Simulation summary

Formula & System & Theory & Remark & NQCC C_Q for ¹⁷O [MHz] & Quadrupolar asymmetry parameter ηQ \\
\hline
InGaZnO4 in a low-density amorphous state at 5.53 g/cm³ & O atom (bonded to 3 In and 1 Ga; 3.10 Å from the defect) at an O vacancy holding one H (charge -1; as H on metal; the missing O was bonded to 4 In; nearest metals In at 1.9 Å, In at 2.0 Å, In at 2.5 Å, In at 2.7 Å and Ga at 3.6 Å) & r2SCAN & such values missed their lab check; a learned potential made the glass; metals trap two of the electrons, and in HSE06 such forms are almost never as stable as charge +1; includes a lasting rearrangement of the glass; the sign means little, as η is near 1 & -2.06 & 0.94 \\
amorphous oxide with a metal composition of In:Ga:Zn = 5:1:6 & O atom (of a hydroxyl; neighbours Zn at 2.09 Å (which has 5 O), In at 2.13 Å (6 O); H at 0.978 Å; 0.98 Å from the defect) at interstitial H (charge -1; as a hydroxyl; nearest metals In at 2.5 Å, In at 2.6 Å, Zn at 2.6 Å, Zn at 2.7 Å and In at 2.9 Å) & r2SCAN & such values missed their lab check; a learned potential made the glass; it may ionize in a larger cell; metals trap two of the electrons, and in HSE06 such forms are almost never as stable as charge +1; includes a lasting rearrangement of the glass & 6.07 & 0.58 \\